Computed values

PBE run on monoclinic HfNb3Si4 [Pm, #6], +1.2% [100] uniaxial strain finished: electronic density of states near the Fermi level (within about 0.2 eV) = 0.529 states/eV per atom, strain energy per atom = 1.810 meV atom⁻¹, stress along the uniaxial loading direction (positive for tension) = 3.097 GPa
PW91 run on trigonal Pb3C2Ge [P3m1, #156], +4.5% strain along the [0001] axis, no transverse cell relaxation finished: electronic density of states near the Fermi level (within about 0.2 eV) = 0.296 states/eV per atom
revTPSS run on MoN [P-6m2], on the lattice of TaN finished: electronic density of states near the Fermi level (within about 0.2 eV) = 0.588 states/eV per atom, Fermi velocity averaged over the Fermi surface = 5.915 10⁵ m/s
r2SCAN run on ScAlAs2 [P4/mmm] (remark: doubtful) finished: electronic density of states near the Fermi level (within about 0.2 eV) = 0.173 states/eV per atom